Simulation summary

Formula  Space group  Functional  Elastic shear modulus [GPa]  Elastic modulus (E) [GPa]
vanadium oxide (VO2)  C2/c, No. 15  r²SCAN+U  58  147